Calculated properties

fragmentation of surface-bound Mo(PF3)2 into surface-bound Mo(PF3) and PF3 on the silicon-terminated (10-11) face of MoSi2 in its hexagonal form by RPBE//rev-vdW-DF2 (remark: this method puts whole depositions too far uphill) → ΔE of reaction with adsorbates at infinite separation 0.53 eV
non-crystalline In–Ga–Zn oxide with [In]:[Ga]:[Zn] = 5:1:6, O atom (neighbours In at 2.11 Å (which has 5 O), In at 2.24 Å (6 O), In at 2.25 Å (5 O), In at 2.26 Å (5 O); 3.46 Å from the defect) at interstitial H (charge -1; as H on metal; nearest metals In at 1.9 Å, In at 2.0 Å, In at 2.2 Å, Zn at 2.9 Å and In at 3.5 Å) by HSE06 ΔSCF on r2SCAN geometries (remark: not checked against measurements; a learned potential made the glass; usually not the lowest form at this charge; includes a lasting rearrangement of the glass; without the cell's charged background, about 0.2 eV higher per unit of positive charge) → ΔEB(O 1s) with respect to the pristine-film O average 0.14 eV
zero-bias MIM junction of FE Hf0.5Zr0.5O2(001) (Pca2_1) with Rh(110) on both sides, 8 cation planes thick, ordered alloy, fcc Rh strained to fit the film, abrupt single-domain model, polarization counted from cubic fluorite, polarized from bottom to top, with one O moved from the film's outermost layer into the electrode at the bottom interface, one per 79 Å², neutral cell by r2SCAN+rVV10 (remark: not checked against measurements; the moved atom left the layer that it was put in) → distance from the moved O to the nearest Hf (after relaxation) 2.97 Å
Co (space group Fm-3m, #225), substrate-free layer, 1.21 nm thick, parallel to the (100) plane, number of atomic layers N = 7 by r2SCAN on rescaled PBEsol geometries → N(EF) 0.654 states/(eV atom)